Relaxed structures from a DFT study of Mg on Al's site next to Zn on Al's site in Al2O3 (R-3c)

They can include metastable forms, forms that only their symmetry keeps from distorting, and reference structures, such as a clean host or a free molecule. Many lattices were held, and may come from another functional. Learned potentials proposed many of the starting structures, and made any amorphous part.

A supercell with the defect (74 Al, 1 Mg, 114 O and 1 Zn atoms, charge -1, net moment 1 μB), relaxed in HSE06:
190
Lattice="4.7596 10.9917 -4.3321 7.1393 -9.6178 -4.3321 -11.8989 -1.374 -4.3321" pbc="T T T"
Al 0.004 -0.001 -11.08
Al 0.003 -2.751 -10.597
Al -2.374 1.364 -10.595
Al 2.383 1.374 -10.587
O -0.916 -4.136 -9.771
O -3.102 -2.868 -9.76
O -0.705 -1.26 -9.772
O -3.253 -0.023 -9.815
O 6.219 0.001 -9.755
O -0.709 1.273 -9.772
O -3.1 2.865 -9.755
O -3.112 5.382 -9.75
O -3.111 -5.389 -9.749
O 1.653 -2.856 -9.749
O 4.033 -1.258 -9.747
O 1.468 0.002 -9.749
O 4.034 1.264 -9.747
O 1.653 2.853 -9.743
O -0.922 4.116 -9.745
Al -4.762 -5.502 -8.903
Al 0.003 -5.496 -8.91
Al -2.35 -1.363 -8.919
Al 2.384 -1.371 -8.901
Al 7.14 -1.37 -8.905
Al -4.757 2.741 -8.907
Al -0.001 2.746 -8.904
Al 4.763 2.748 -8.903
Al -2.396 6.863 -8.9
Al -4.762 -8.248 -8.426
Al -2.382 -4.128 -8.436
Al 2.382 -4.12 -8.423
Al 0.006 0.006 -8.436
Al 4.767 0.004 -8.418
Al 9.515 0.004 -8.427
Mg -4.772 0.053 -8.375
Al -2.387 4.12 -8.419
Al 2.38 4.112 -8.423
Al -4.759 8.251 -8.425
O -1.591 -2.67 -7.664
O -1.661 -0.059 -7.667
O -3.833 -9.619 -7.586
O -6.408 -8.356 -7.588
O -1.653 -8.354 -7.574
O -4.031 -6.773 -7.579
O 0.726 -6.756 -7.582
O -6.221 -5.508 -7.585
O -1.459 -5.501 -7.585
O 3.302 -5.485 -7.571
O -4.034 -4.265 -7.58
O 0.734 -4.236 -7.583
O 5.492 -4.232 -7.579
O -6.407 -2.652 -7.572
O 3.112 -2.634 -7.582
O 7.871 -2.64 -7.585
O -3.834 -1.524 -7.628
O 0.931 -1.368 -7.586
O 5.68 -1.386 -7.597
O 10.442 -1.372 -7.591
O 3.116 -0.111 -7.579
O 7.865 -0.117 -7.597
O 0.736 1.485 -7.583
O 5.493 1.486 -7.586
O 10.268 1.488 -7.611
O 3.303 2.746 -7.582
O 8.07 2.745 -7.597
O -6.227 2.753 -7.583
O -1.443 2.762 -7.578
O 0.734 4.009 -7.578
O 5.476 4.023 -7.604
O -4.036 4.061 -7.59
O -6.413 5.613 -7.586
O -1.656 5.606 -7.574
O 3.106 5.604 -7.583
O -3.838 6.882 -7.579
O 0.915 6.854 -7.555
O -6.406 8.132 -7.59
O -1.652 8.131 -7.577
O -4.031 9.73 -7.574
O -6.524 -0.13 -7.54
O -3.992 1.615 -7.55
Al -2.381 1.377 -6.751
Al -7.144 -6.879 -6.737
Al -2.379 -6.872 -6.737
Al 2.376 -6.863 -6.735
Al -4.783 -2.818 -6.688
Al 0.002 -2.743 -6.747
Al 4.762 -2.746 -6.736
Al 9.522 -2.747 -6.745
Al -7.147 1.375 -6.739
Al 2.386 1.373 -6.734
Al 7.151 1.375 -6.694
Al -4.761 5.508 -6.739
Al -0.005 5.487 -6.731
Al 4.759 5.495 -6.74
Al -2.38 9.62 -6.735
Al 2.382 -9.611 -6.261
Al -4.763 -5.521 -6.256
Al -0.002 -5.493 -6.262
Al 4.761 -5.498 -6.256
Al -7.153 -1.359 -6.26
Al 2.385 -1.376 -6.251
Al 7.141 -1.377 -6.264
Al -9.523 2.748 -6.26
Al 0 2.745 -6.259
Al -4.739 2.76 -6.262
Al 4.769 2.753 -6.262
Al -2.378 6.874 -6.253
Al 2.374 6.868 -6.256
Al 7.138 6.866 -6.257
Zn -2.366 -1.393 -6.157
O 6.404 2.693 -5.479
O 4.033 -9.73 -5.425
O 1.649 -8.131 -5.416
O 6.41 -8.133 -5.423
O -0.923 -6.871 -5.419
O 3.838 -6.867 -5.415
O -3.111 -5.629 -5.411
O 1.65 -5.609 -5.418
O 6.411 -5.611 -5.414
O -5.524 -4.048 -5.41
O -0.734 -4.011 -5.42
O 4.037 -4.014 -5.413
O -3.384 -2.864 -5.378
O 1.483 -2.765 -5.419
O 6.22 -2.757 -5.419
O -8.066 -2.745 -5.41
O -10.253 -1.485 -5.406
O -5.49 -1.494 -5.416
O -0.612 -1.498 -5.388
O 4.035 -1.488 -5.411
O -7.887 0.114 -5.388
O 1.66 0.116 -5.415
O 6.393 0.071 -5.449
O -3.171 0.22 -5.411
O -10.445 1.374 -5.415
O -5.698 1.386 -5.414
O -0.921 1.37 -5.423
O 3.838 1.378 -5.416
O -7.878 2.639 -5.414
O 1.649 2.636 -5.415
O -3.098 2.684 -5.392
O -5.485 4.24 -5.415
O -0.723 4.236 -5.411
O 4.024 4.237 -5.421
O -3.3 5.512 -5.406
O 1.459 5.493 -5.409
O 6.212 5.502 -5.418
O -0.728 6.758 -5.412
O 4.027 6.761 -5.42
O 1.65 8.356 -5.421
O 6.412 8.352 -5.415
O 3.836 9.614 -5.425
Al 4.758 -8.246 -4.575
Al -2.38 -4.147 -4.565
Al 2.387 -4.13 -4.573
Al -9.526 0.001 -4.566
Al -4.779 0.009 -4.578
Al 0.012 0.013 -4.567
Al 4.779 0.01 -4.562
Al -2.375 4.139 -4.565
Al 2.38 4.119 -4.572
Al 4.758 8.245 -4.577
Al 2.379 -6.879 -4.088
Al -4.762 -2.761 -4.072
Al 0.012 -2.747 -4.091
Al 4.76 -2.749 -4.092
Al -7.147 1.376 -4.094
Al -2.397 1.392 -4.101
Al 2.391 1.367 -4.089
Al 0.004 5.497 -4.09
Al 4.762 5.494 -4.094
O 3.105 -5.389 -3.251
O 0.922 -4.123 -3.25
O -1.655 -2.861 -3.26
O -4.029 -1.26 -3.258
O -6.22 0.001 -3.25
O -1.462 0.001 -3.264
O 0.731 1.263 -3.25
O 3.106 5.385 -3.255
O 3.111 -2.869 -3.245
O 0.733 -1.265 -3.229
O 3.273 -0.024 -3.25
O -4.04 1.273 -3.233
O -1.648 2.863 -3.243
O 3.095 2.865 -3.246
O 0.918 4.122 -3.246
Al -2.379 -1.373 -2.415
Al 2.379 -1.382 -2.403
Al -0.001 2.746 -2.407
Al 0.002 -0.004 -1.927
